DFT results

According to rSCAN, a sheet of NiClI (+2.4% biaxial strain in its plane) (remark: doubtful) has a magnetic moment of 0.67 μB/atom.